Relaxed structures from a DFT study of Ir on Zn's site in MgZnO2 (Pmc21)

They can include metastable forms and reference structures, such as a clean host or a free molecule. Learned potentials proposed many of the starting structures, and made any amorphous part.

A periodic cell (IrMg16O32Zn15, charge +3), relaxed in DD-RSH-CAM with forces of up to 0.31 eV/Å left:
64
Lattice="-6.5291 5.614 5.1527 -6.5291 5.614 -5.1527 -6.5291 -5.614 5.1527" pbc="T T T"
Mg -6.522 4.516 -2.634
Mg -9.78 4.674 -2.539
O -8.156 3.762 -1.979
O -4.896 3.754 -1.956
O -9.787 6.531 -1.941
Mg -6.514 0.945 0
Mg -3.277 0.945 0
Zn -4.896 3.726 0.044
Zn -8.143 3.75 -0.004
Mg -13.049 6.585 0.025
Mg -9.8 6.585 0.025
Zn -11.425 9.334 -0.016
Mg -13.092 0.925 0.103
Mg -9.758 0.926 0.103
Zn -11.425 3.806 0.083
O -4.896 1.844 0.607
O -8.14 1.865 0.591
O -13.075 4.7 0.596
O -9.775 4.7 0.596
O -6.523 4.708 0.64
O -11.425 7.474 0.616
O -13.058 10.286 0.602
O -11.425 1.85 0.854
Mg -9.799 -1.098 2.519
Zn -14.891 1.975 2.504
Zn -7.959 1.976 2.504
Mg -13.161 4.73 2.52
Mg -9.689 4.73 2.52
Mg -6.54 -0.94 2.614
Zn -4.896 1.863 2.587
Mg -16.344 4.679 2.618
Mg -6.506 4.679 2.618
Zn -14.689 7.489 2.611
Zn -11.425 7.47 2.594
Ir -11.425 1.855 2.898
O -11.425 3.671 3.034
O -12.985 0.937 3.083
O -9.864 0.937 3.082
O -8.165 -1.852 3.173
O -4.896 -1.858 3.205
O -6.533 0.917 3.211
O -4.896 3.745 3.164
O -14.688 3.763 3.178
O -8.161 3.764 3.178
O -13.059 6.525 3.192
O -9.791 6.525 3.192
O -16.337 6.551 3.253
O -11.425 1.872 4.947
Zn -8.178 -1.864 5.149
Mg -13.128 0.903 5.188
Mg -9.722 0.903 5.188
Zn -14.685 3.736 5.17
Zn -8.165 3.736 5.17
Zn -11.425 3.83 5.28
O -8.181 -3.749 5.743
O -9.798 -0.906 5.792
O -14.674 1.855 5.765
O -8.175 1.855 5.765
O -16.321 4.672 5.755
O -13.051 4.684 5.781
O -9.799 4.684 5.781
Zn -14.689 1.876 7.764
Zn -11.425 1.882 8.137
O -13.042 0.937 8.406

A periodic cell (IrMg16O32Zn15, charge +2, net moment 1 μB), relaxed in DD-RSH-CAM with forces of up to 0.38 eV/Å left:
64
Lattice="-6.5291 5.614 5.1527 -6.5291 5.614 -5.1527 -6.5291 -5.614 5.1527" pbc="T T T"
Mg -6.554 4.53 -2.642
Mg -9.796 4.672 -2.555
O -8.183 3.732 -1.997
O -4.899 3.773 -1.982
O -9.818 6.535 -1.963
Mg -6.53 0.957 -0.01
Mg -3.287 0.953 -0.013
Zn -8.152 3.741 -0.02
Zn -4.902 3.745 0.016
Mg -9.822 6.585 0.002
Zn -11.423 9.346 -0.024
Mg -13.112 0.925 0.084
Mg -9.791 0.941 0.101
Zn -11.429 3.789 0.086
O -8.157 1.864 0.576
O -4.907 1.86 0.583
O -13.072 4.706 0.598
O -9.776 4.706 0.573
O -6.535 4.697 0.626
O -11.443 7.479 0.597
O -13.066 10.279 0.579
O -11.473 1.851 0.801
Mg -9.804 -1.003 2.535
Zn -14.838 1.922 2.517
Zn -8.053 1.957 2.521
Mg -13.085 4.713 2.536
Mg -9.69 4.725 2.513
Mg -6.538 -0.93 2.585
Zn -4.914 1.875 2.568
Mg -16.32 4.678 2.586
Mg -6.498 4.683 2.598
Zn -14.703 7.469 2.589
Zn -11.422 7.488 2.579
Ir -11.535 1.849 2.884
O -13.15 0.823 3.08
O -9.816 1.019 3.069
O -11.323 3.75 3.055
O -4.878 3.758 3.15
O -4.908 -1.856 3.201
O -8.171 -1.826 3.159
O -6.548 0.929 3.188
O -14.662 3.758 3.155
O -8.136 3.783 3.164
O -16.35 6.543 3.244
O -13.058 6.534 3.178
O -9.79 6.542 3.176
O -11.492 1.858 4.945
Zn -8.177 -1.852 5.144
Mg -13.177 0.88 5.118
Mg -9.759 0.934 5.112
Zn -8.177 3.739 5.148
Mg -6.54 0.969 5.157
Zn -14.686 3.745 5.154
Zn -11.418 3.836 5.164
O -8.197 -3.738 5.725
O -14.702 1.861 5.747
O -8.197 1.854 5.744
O -9.804 -0.882 5.758
O -16.322 4.684 5.752
O -13.045 4.692 5.754
O -9.804 4.693 5.771
Zn -14.702 1.9 7.743
Zn -11.438 1.883 8.118
O -13.06 0.942 8.385

A periodic cell (IrMg16O32Zn15, charge +1, net moment 2 μB), relaxed in DD-RSH-CAM with forces of up to 0.12 eV/Å left:
64
Lattice="-6.5291 5.614 5.1527 -6.5291 5.614 -5.1527 -6.5291 -5.614 5.1527" pbc="T T T"
Mg -6.552 4.571 -2.622
Mg -9.801 4.68 -2.558
O -8.19 3.74 -1.995
O -4.904 3.756 -1.985
O -9.825 6.541 -1.963
Mg -6.533 0.959 -0.012
Mg -3.283 0.958 -0.012
Zn -8.155 3.749 -0.012
Zn -4.906 3.755 0.008
Mg -9.81 6.588 0
Zn -11.432 9.345 -0.019
Mg -13.098 0.933 0.108
Mg -9.783 0.935 0.122
Zn -11.437 3.79 0.098
O -8.149 1.873 0.575
O -4.907 1.865 0.573
O -13.089 4.717 0.587
O -9.781 4.715 0.58
O -6.535 4.714 0.622
O -11.437 7.474 0.598
O -13.074 10.277 0.585
O -11.449 1.866 0.75
Mg -9.786 -1.026 2.539
Zn -14.791 1.907 2.538
Zn -8.082 1.906 2.542
Mg -13.108 4.716 2.539
Mg -9.742 4.72 2.533
Mg -6.538 -0.931 2.593
Zn -4.905 1.881 2.562
Mg -16.337 4.679 2.593
Mg -6.525 4.676 2.593
Zn -14.718 7.481 2.584
Zn -11.434 7.477 2.583
Ir -11.466 1.869 2.85
O -13.212 0.823 3.094
O -9.661 0.845 3.093
O -11.417 3.91 3.089
O -8.15 -1.868 3.161
O -4.906 -1.858 3.203
O -6.512 0.929 3.191
O -14.696 3.768 3.156
O -8.163 3.77 3.157
O -4.901 3.764 3.151
O -13.084 6.552 3.178
O -9.784 6.553 3.178
O -16.353 6.541 3.255
O -11.449 1.871 4.948
Zn -8.185 -1.859 5.145
Mg -13.143 0.902 5.073
Mg -9.741 0.91 5.061
Zn -14.68 3.741 5.147
Zn -8.191 3.739 5.145
Zn -11.433 3.851 5.114
Mg -6.538 0.975 5.155
O -8.197 -3.74 5.726
O -14.685 1.856 5.742
O -8.196 1.856 5.743
O -16.325 4.663 5.744
O -9.809 -0.893 5.773
O -13.059 4.704 5.771
O -9.81 4.703 5.774
Zn -14.686 1.876 7.735
Zn -11.436 1.881 8.108
O -13.051 0.928 8.398

A periodic cell (IrMg16O32Zn15, charge -1, net moment 2 μB), relaxed in DD-RSH-CAM with forces of up to 0.13 eV/Å left:
64
Lattice="-6.5291 5.614 5.1527 -6.5291 5.614 -5.1527 -6.5291 -5.614 5.1527" pbc="T T T"
Mg -6.51 4.702 -2.583
O -4.901 3.712 -1.995
O -8.162 3.78 -2.001
O -9.828 6.548 -1.98
Mg -6.527 0.932 -0.018
Mg -3.29 0.935 -0.033
Mg -13.1 0.962 0.036
Zn -4.904 3.75 0
Zn -11.455 3.806 0.005
Zn -8.164 3.779 -0.019
Mg -9.794 6.581 -0.015
Zn -11.451 9.369 0.001
Mg -9.847 0.997 0.058
O -11.519 1.944 0.462
O -8.134 1.876 0.531
O -4.908 1.854 0.563
O -13.118 4.741 0.569
O -9.794 4.725 0.585
O -6.527 4.716 0.601
O -11.437 7.476 0.572
O -13.076 10.308 0.602
Mg -9.788 -1.041 2.54
Zn -8.125 1.916 2.523
Mg -13.103 4.667 2.538
Mg -6.545 -0.937 2.577
Mg -3.269 -0.928 2.565
Ir -10.911 1.628 2.577
Zn -14.713 1.883 2.556
Zn -4.9 1.881 2.555
Mg -9.822 4.609 2.554
Mg -16.345 4.67 2.641
Mg -6.527 4.691 2.572
Zn -11.442 7.441 2.564
Zn -14.697 7.505 2.63
O -8.152 -1.909 3.142
O -11.491 3.864 3.14
O -4.904 -1.812 3.156
O -13.19 0.905 3.167
O -6.516 0.941 3.16
O -14.718 3.768 3.161
O -8.139 3.78 3.162
O -4.921 3.759 3.167
O -16.34 6.548 3.205
O -13.079 6.53 3.177
O -9.8 6.506 3.155
O -9.452 0.669 3.431
Zn -8.2 -1.863 5.132
Mg -13.043 0.972 5.093
Mg -6.559 0.982 5.129
Zn -14.677 3.739 5.14
Zn -11.443 3.722 5.089
Zn -8.18 3.754 5.156
Mg -9.785 0.934 5.327
O -8.219 -3.749 5.712
O -14.686 1.857 5.73
O -16.32 4.68 5.724
O -9.815 4.695 5.747
O -9.816 -0.95 5.836
O -11.437 1.866 5.797
O -8.155 1.89 5.795
O -13.068 4.695 5.765
Zn -14.69 1.831 7.717
Zn -11.457 1.903 7.788
O -13.072 0.915 8.357

A periodic cell (IrMg16O32Zn15, charge -2, net moment 1 μB), relaxed in DD-RSH-CAM with forces of up to 0.14 eV/Å left:
64
Lattice="-6.5291 5.614 5.1527 -6.5291 5.614 -5.1527 -6.5291 -5.614 5.1527" pbc="T T T"
Mg -6.559 4.643 -2.575
O -8.202 3.723 -2.007
O -4.916 3.69 -2.031
O -9.863 6.574 -2.009
Mg -9.795 6.584 -0.057
Mg -6.52 0.91 -0.04
Mg -3.28 0.923 -0.039
Mg -9.788 0.953 0.009
Zn -8.153 3.747 -0.026
Zn -4.893 3.738 -0.044
Zn -11.415 3.762 0.026
Zn -11.454 9.363 -0.02
O -11.452 1.857 0.06
O -8.121 1.849 0.536
O -4.904 1.846 0.538
O -11.449 7.46 0.541
O -13.1 4.723 0.552
O -9.762 4.742 0.554
O -6.506 4.67 0.579
O -13.073 10.279 0.612
Mg -9.802 -1.061 2.525
Zn -4.941 1.877 2.532
Zn -8.233 1.964 2.538
Mg -9.724 4.643 2.53
Mg -13.14 4.711 2.51
Mg -6.453 4.71 2.527
Zn -11.438 7.418 2.536
Mg -6.551 -0.919 2.554
Mg -3.267 -0.912 2.572
Zn -14.695 1.851 2.56
Zn -14.719 7.484 2.558
Ir -10.796 2.227 3.024
O -8.15 -1.902 3.128
O -6.575 0.966 3.125
O -14.708 3.751 3.136
O -4.878 3.753 3.146
O -11.496 4.074 3.144
O -9.79 6.533 3.15
O -4.91 -1.742 3.151
O -8.018 3.854 3.153
O -16.261 6.476 3.18
O -13.088 6.553 3.151
O -9.616 0.654 3.27
O -13.338 0.759 3.265
Zn -8.183 -1.872 5.11
Mg -13.049 0.956 5.137
Mg -6.567 0.962 5.084
Zn -14.67 3.74 5.122
Zn -8.194 3.728 5.106
Mg -6.566 -4.687 5.162
Mg -9.87 0.971 5.219
Zn -11.391 3.617 5.182
O -8.204 -3.752 5.711
O -14.715 1.872 5.722
O -8.171 1.851 5.734
O -16.327 4.664 5.725
O -13.047 4.67 5.742
O -9.808 -0.949 5.766
O -9.793 4.699 5.764
O -11.498 1.791 6.015
Mg -9.794 -0.961 7.718
Zn -14.681 1.837 7.698
Zn -11.444 1.894 8.01
O -13.135 0.883 8.347

A periodic cell (IrMg16O32Zn15, charge -3), relaxed in DD-RSH-CAM:
64
Lattice="-6.5291 5.614 5.1527 -6.5291 5.614 -5.1527 -6.5291 -5.614 5.1527" pbc="T T T"
Mg -6.566 4.632 -2.577
Mg -9.802 4.71 -2.563
O -8.212 3.727 -1.992
O -4.929 3.659 -2.041
O -9.868 6.586 -2.002
Zn -4.884 3.743 -0.058
Mg -9.786 6.582 -0.052
Mg -6.52 0.902 -0.036
Mg -3.276 0.926 -0.043
Zn -8.148 3.741 -0.006
Zn -11.47 9.354 -0.028
Mg -9.79 0.949 0.06
O -11.456 1.854 0.078
Zn -11.417 3.758 0.088
O -8.114 1.845 0.543
O -4.902 1.849 0.531
O -13.123 4.728 0.534
O -11.449 7.449 0.539
O -9.752 4.747 0.56
O -6.492 4.682 0.56
O -13.081 10.268 0.614
Mg -9.807 -1.11 2.506
Zn -4.948 1.883 2.525
Mg -13.176 4.729 2.491
Mg -6.428 4.736 2.507
Zn -11.448 7.379 2.538
Mg -6.548 -0.924 2.557
Zn -14.698 1.86 2.555
Zn -8.288 1.965 2.576
Mg -9.736 4.606 2.558
Zn -14.74 7.493 2.567
Ir -10.733 2.274 3.036
O -8.141 -1.936 3.112
O -6.567 0.967 3.122
O -14.725 3.755 3.133
O -4.873 3.759 3.139
O -7.973 3.893 3.141
O -11.538 4.175 3.111
O -9.781 6.537 3.148
O -4.908 -1.731 3.193
O -16.26 6.477 3.222
O -13.116 6.568 3.158
O -9.595 0.559 3.256
O -13.358 0.748 3.251
Zn -8.201 -1.861 5.088
Mg -13.015 0.972 5.109
Mg -9.87 1 5.15
Mg -6.576 0.964 5.074
Zn -11.345 3.602 5.102
Zn -14.653 3.738 5.118
Zn -8.235 3.712 5.07
Mg -6.569 -4.694 5.176
O -8.204 -3.742 5.708
O -14.699 1.865 5.711
O -16.331 4.636 5.709
O -13.042 4.665 5.748
O -9.813 -0.943 5.772
O -8.163 1.849 5.751
O -9.782 4.727 5.792
O -11.492 1.774 6.048
Mg -9.799 -0.941 7.719
Zn -14.665 1.81 7.688
Zn -11.433 1.909 8.033
O -13.119 0.89 8.365

A periodic cell (IrMg16O32Zn15, charge -1), relaxed in DD-RSH-CAM with forces of up to 0.24 eV/Å left:
64
Lattice="-6.5291 5.614 5.1527 -6.5291 5.614 -5.1527 -6.5291 -5.614 5.1527" pbc="T T T"
Mg -6.542 4.66 -2.564
O -8.196 3.741 -2.025
O -4.931 3.665 -1.995
O -9.879 6.551 -1.998
Mg -6.493 0.915 -0.052
Mg -3.272 0.926 -0.031
Zn -4.897 3.744 0.002
Zn -8.127 3.797 -0.043
Zn -11.435 3.867 -0.004
Mg -9.79 6.598 -0.038
Zn -11.449 9.365 0.011
Mg -13.049 1.002 0.118
Mg -9.795 1.029 0.075
O -8.07 1.89 0.452
O -13.125 4.751 0.534
O -4.893 1.844 0.554
O -11.451 2.031 0.617
O -6.499 4.717 0.636
O -9.757 4.75 0.555
O -11.451 7.465 0.553
O -13.05 10.328 0.623
Mg -9.824 -1.092 2.545
Mg -3.28 -0.925 2.548
Zn -4.947 1.885 2.543
Zn -8.205 1.996 2.469
Mg -13.105 4.624 2.49
Mg -9.758 4.596 2.519
Zn -11.439 7.407 2.545
Mg -6.566 -0.918 2.555
Zn -14.727 1.857 2.574
Ir -10.739 1.856 2.56
Mg -6.478 4.737 2.601
Zn -14.691 7.473 2.632
Mg -16.336 4.658 2.67
O -11.464 3.765 3.001
O -8.16 -1.91 3.138
O -6.609 0.973 3.118
O -13.064 6.472 3.143
O -4.922 -1.792 3.158
O -13.318 0.795 3.244
O -14.705 3.751 3.175
O -4.908 3.753 3.187
O -8.07 3.854 3.191
O -16.354 6.548 3.221
O -9.797 6.484 3.155
O -9.71 0.567 3.479
Zn -11.431 3.695 5.043
Zn -8.209 -1.863 5.129
Mg -13.066 0.959 5.111
Mg -6.587 0.993 5.093
Zn -14.678 3.743 5.153
Zn -8.158 3.759 5.159
Mg -9.812 0.905 5.364
O -8.204 -3.745 5.722
O -16.326 4.703 5.736
O -13.035 4.674 5.73
O -9.826 4.674 5.721
O -14.699 1.872 5.764
O -11.455 1.87 5.8
O -8.176 1.881 5.789
O -9.813 -0.975 5.877
Zn -14.675 1.816 7.748
Zn -11.447 1.931 7.783
O -13.029 0.959 8.426

A periodic cell (IrMg16O32Zn15, charge -1), relaxed in DD-RSH-CAM with forces of up to 0.10 eV/Å left:
64
Lattice="-6.5291 5.614 5.1527 -6.5291 5.614 -5.1527 -6.5291 -5.614 5.1527" pbc="T T T"
Mg -6.544 4.664 -2.567
O -8.193 3.736 -2.016
O -4.92 3.689 -1.997
O -9.875 6.553 -1.993
Mg -6.503 0.92 -0.039
Mg -3.277 0.927 -0.027
Mg -9.798 1.018 0.045
Zn -4.903 3.743 -0.001
Zn -11.433 3.847 -0.012
Zn -8.135 3.786 -0.035
Mg -9.789 6.595 -0.035
Zn -11.445 9.367 0.013
Mg -13.063 0.983 0.081
O -8.089 1.879 0.481
O -11.464 1.99 0.545
O -13.111 4.742 0.549
O -4.897 1.847 0.557
O -9.766 4.744 0.561
O -6.507 4.706 0.637
O -11.446 7.47 0.564
O -13.057 10.321 0.618
Ir -10.772 1.876 2.539
Zn -4.941 1.884 2.548
Zn -8.21 1.96 2.496
Mg -13.104 4.642 2.511
Mg -9.77 4.601 2.53
Mg -9.808 -1.064 2.555
Mg -6.562 -0.918 2.565
Mg -3.273 -0.923 2.559
Zn -14.723 1.86 2.572
Mg -16.34 4.658 2.646
Mg -6.493 4.715 2.598
Zn -11.437 7.42 2.555
Zn -14.693 7.475 2.62
O -8.155 -1.909 3.145
O -4.917 -1.801 3.148
O -6.586 0.967 3.131
O -11.471 3.806 3.066
O -14.71 3.757 3.171
O -8.09 3.827 3.192
O -4.908 3.755 3.185
O -16.348 6.54 3.205
O -13.068 6.491 3.154
O -9.797 6.489 3.16
O -13.334 0.789 3.258
O -9.601 0.629 3.428
Zn -8.2 -1.865 5.133
Mg -13.068 0.956 5.12
Mg -6.575 0.988 5.102
Zn -11.437 3.71 5.078
Zn -14.682 3.744 5.152
Zn -8.165 3.754 5.163
Mg -9.802 0.91 5.323
O -8.204 -3.749 5.72
O -16.326 4.709 5.742
O -13.049 4.681 5.745
O -9.821 4.68 5.736
O -14.701 1.874 5.765
O -11.447 1.865 5.79
O -8.169 1.877 5.783
O -9.814 -0.969 5.851
Zn -14.683 1.822 7.743
Zn -11.446 1.917 7.779
O -13.043 0.941 8.399

A periodic cell (IrMg16O32Zn15, net moment 1 μB), relaxed in DD-RSH-CAM with forces of up to 0.10 eV/Å left:
64
Lattice="-6.5291 5.614 5.1527 -6.5291 5.614 -5.1527 -6.5291 -5.614 5.1527" pbc="T T T"
Mg -6.528 4.68 -2.579
O -4.906 3.745 -1.988
O -8.166 3.768 -1.989
O -9.802 6.539 -1.976
Mg -6.543 0.947 -0.003
Mg -3.28 0.947 -0.01
Mg -9.812 0.96 -0.022
Zn -4.909 3.743 0.005
Zn -11.445 3.807 -0.027
Zn -8.169 3.757 -0.001
Mg -9.79 6.575 -0.011
Zn -11.439 9.361 0.007
O -11.475 1.91 0.478
O -8.179 1.859 0.584
O -4.912 1.853 0.576
O -13.086 4.719 0.588
O -9.802 4.71 0.594
O -6.536 4.699 0.607
O -11.423 7.474 0.588
O -13.07 10.311 0.603
Mg -9.779 -1.033 2.569
Mg -6.537 -0.946 2.575
Mg -3.262 -0.936 2.564
Ir -11.149 1.803 2.567
Zn -14.697 1.88 2.57
Zn -8.105 1.879 2.57
Zn -4.887 1.872 2.567
Mg -16.345 4.655 2.6
Mg -13.113 4.691 2.553
Mg -9.809 4.668 2.562
Mg -6.535 4.664 2.574
Zn -14.694 7.504 2.592
Zn -11.439 7.47 2.579
O -4.897 -1.838 3.139
O -8.144 -1.896 3.16
O -13.115 0.914 3.185
O -6.503 0.919 3.183
O -14.712 3.762 3.168
O -8.174 3.757 3.159
O -4.916 3.751 3.172
O -11.484 3.859 3.157
O -16.331 6.535 3.165
O -13.077 6.544 3.187
O -9.8 6.531 3.175
O -9.588 0.757 3.311
Mg -6.563 -4.67 5.146
Zn -8.175 -1.877 5.149
Mg -13.054 0.954 5.137
Mg -6.531 0.97 5.148
Zn -11.447 3.75 5.149
Zn -14.696 3.745 5.153
Zn -8.175 3.748 5.155
Mg -9.769 0.919 5.257
O -8.182 -3.76 5.732
O -14.689 1.86 5.735
O -11.419 1.859 5.74
O -9.807 4.695 5.746
O -9.804 -0.951 5.795
O -8.151 1.873 5.76
O -16.333 4.708 5.757
O -13.076 4.7 5.762
Zn -14.688 1.844 7.721
Zn -11.442 1.882 7.743
O -13.063 0.907 8.33

A periodic cell (IrMg16O32Zn15, net moment 3 μB), relaxed in DD-RSH-CAM:
64
Lattice="-6.5291 5.614 5.1527 -6.5291 5.614 -5.1527 -6.5291 -5.614 5.1527" pbc="T T T"
Mg -6.549 4.635 -2.579
O -8.179 3.745 -1.985
O -4.898 3.76 -1.996
O -9.815 6.537 -1.966
Mg -9.779 0.938 -0.035
Mg -3.267 0.949 -0.003
Mg -6.528 0.951 -0.003
Zn -8.167 3.744 0.003
Zn -4.898 3.743 -0.004
Zn -11.428 3.779 -0.034
Mg -9.8 6.57 -0.001
Zn -11.427 9.362 0.007
O -11.426 1.865 0.404
O -8.164 1.855 0.582
O -4.897 1.857 0.582
O -13.059 4.703 0.605
O -9.797 4.702 0.605
O -6.53 4.678 0.615
O -11.428 7.476 0.592
O -13.062 10.31 0.605
Mg -9.777 -0.976 2.572
Mg -6.535 -0.938 2.575
Mg -3.262 -0.938 2.575
Ir -11.422 1.84 2.575
Zn -14.73 1.874 2.572
Zn -8.131 1.875 2.571
Zn -4.899 1.872 2.573
Mg -13.075 4.695 2.575
Mg -9.783 4.691 2.575
Mg -6.528 4.655 2.575
Zn -14.694 7.487 2.576
Zn -11.426 7.481 2.581
O -4.898 -1.843 3.128
O -8.147 -1.869 3.165
O -13.194 0.846 3.24
O -9.661 0.847 3.244
O -6.514 0.923 3.185
O -14.691 3.757 3.16
O -8.164 3.758 3.158
O -4.899 3.755 3.168
O -11.43 3.886 3.211
O -16.317 6.519 3.151
O -9.788 6.55 3.184
O -13.067 6.553 3.185
Mg -6.546 -4.676 5.121
Zn -8.158 -1.871 5.152
Mg -13.077 0.937 5.192
Mg -9.779 0.936 5.196
Mg -6.527 0.957 5.15
Zn -14.687 3.745 5.152
Zn -8.166 3.744 5.15
Zn -11.427 3.761 5.189
O -8.162 -3.76 5.736
O -14.704 1.865 5.743
O -11.429 1.856 5.734
O -8.15 1.865 5.746
O -9.794 -0.939 5.769
O -16.322 4.698 5.755
O -13.072 4.705 5.767
O -9.782 4.703 5.766
Mg -9.798 -0.961 7.728
Zn -14.69 1.871 7.727
Zn -11.43 1.87 7.749
O -13.068 0.905 8.307

A periodic cell (IrMg16O32Zn15, charge +3), relaxed in r2SCAN with forces of up to 0.31 eV/Å left:
64
Lattice="-6.5291 5.614 5.1527 -6.5291 5.614 -5.1527 -6.5291 -5.614 5.1527" pbc="T T T"
Mg -6.53 4.523 -2.631
Mg -9.778 4.663 -2.543
O -8.161 3.751 -1.972
O -4.896 3.766 -1.947
O -9.794 6.525 -1.939
Mg -6.515 0.955 -0.004
Mg -3.277 0.955 -0.003
Zn -8.148 3.749 0
Zn -4.896 3.735 0.049
Mg -13.047 6.593 0.029
Mg -9.804 6.593 0.029
Zn -11.425 9.344 -0.011
Mg -13.085 0.94 0.086
Mg -9.765 0.94 0.086
Zn -11.425 3.8 0.064
O -8.143 1.867 0.593
O -4.895 1.851 0.61
O -13.069 4.7 0.586
O -9.781 4.7 0.587
O -6.527 4.698 0.645
O -11.425 7.487 0.622
O -13.058 10.296 0.593
O -11.425 1.857 0.813
Mg -9.791 -1.092 2.522
Zn -14.893 1.966 2.51
Zn -7.957 1.966 2.509
Mg -13.139 4.716 2.523
Mg -9.71 4.716 2.523
Mg -6.543 -0.95 2.609
Zn -4.896 1.863 2.583
Mg -16.337 4.663 2.622
Mg -6.512 4.663 2.622
Zn -14.683 7.486 2.609
Zn -11.425 7.486 2.595
Ir -11.425 1.84 2.894
O -13.044 0.923 3.097
O -9.806 0.923 3.097
O -11.425 3.702 3.059
O -8.159 -1.862 3.18
O -4.896 -1.861 3.188
O -6.527 0.912 3.213
O -4.895 3.735 3.171
O -14.677 3.753 3.181
O -8.172 3.753 3.181
O -16.333 6.546 3.232
O -13.051 6.526 3.187
O -9.798 6.526 3.187
O -11.425 1.868 5.008
Zn -8.174 -1.865 5.152
Mg -13.135 0.906 5.198
Mg -9.716 0.906 5.197
Zn -14.686 3.741 5.168
Zn -8.164 3.741 5.168
Zn -11.425 3.829 5.293
O -8.178 -3.747 5.746
O -16.322 4.682 5.746
O -9.793 -0.916 5.798
O -14.686 1.867 5.772
O -8.164 1.867 5.771
O -13.058 4.693 5.778
O -9.793 4.692 5.779
Zn -14.696 1.872 7.762
Zn -11.424 1.878 8.096
O -13.045 0.932 8.384

A periodic cell (IrMg16O32Zn15, charge +2, atomic moments summing to 0.9 μB), relaxed in r2SCAN:
64
Lattice="-6.5291 5.614 5.1527 -6.5291 5.614 -5.1527 -6.5291 -5.614 5.1527" pbc="T T T"
Mg -6.525 4.633 -2.614
Mg -9.784 4.676 -2.572
O -8.152 3.786 -1.99
O -4.898 3.783 -1.981
O -9.784 6.537 -1.961
Mg -6.503 0.956 -0.014
Mg -3.262 0.963 -0.015
Zn -4.897 3.746 0.011
Zn -8.151 3.763 -0.01
Mg -13.021 6.594 0.003
Mg -9.785 6.588 0.012
Zn -11.435 9.355 -0.018
Mg -9.743 0.94 0.054
Mg -13.049 0.961 0.081
Zn -11.423 3.762 0.066
O -8.126 1.879 0.565
O -4.885 1.864 0.585
O -13.067 4.703 0.559
O -9.79 4.7 0.59
O -6.524 4.726 0.604
O -11.405 7.492 0.604
O -13.06 10.314 0.593
O -11.371 1.846 0.787
Mg -9.766 -1.089 2.505
Zn -7.996 1.934 2.508
Zn -14.817 1.962 2.518
Mg -13.158 4.714 2.509
Mg -9.791 4.688 2.54
Mg -6.53 -0.951 2.6
Zn -4.879 1.878 2.567
Mg -6.541 4.669 2.584
Zn -14.66 7.52 2.592
Zn -11.428 7.496 2.581
Ir -11.304 1.809 2.896
O -9.638 0.816 3.11
O -13.096 1.023 3.086
O -11.532 3.754 3.084
O -8.14 -1.889 3.16
O -4.885 -1.863 3.182
O -6.5 0.919 3.188
O -14.716 3.781 3.17
O -8.196 3.756 3.159
O -4.923 3.754 3.157
O -13.051 6.537 3.175
O -9.8 6.526 3.172
O -16.316 6.559 3.198
O -11.353 1.849 5.017
Zn -8.172 -1.87 5.135
Mg -13.098 0.944 5.131
Zn -14.678 3.741 5.15
Mg -9.661 0.884 5.157
Zn -8.16 3.749 5.154
Zn -11.435 3.83 5.194
O -8.162 -3.746 5.723
O -16.318 4.679 5.721
O -9.789 -0.931 5.784
O -14.667 1.865 5.753
O -8.129 1.874 5.757
O -13.055 4.697 5.776
O -9.801 4.696 5.752
Zn -14.689 1.853 7.739
Mg -9.829 -0.944 7.754
Zn -11.413 1.879 8.033
O -13.029 0.93 8.371
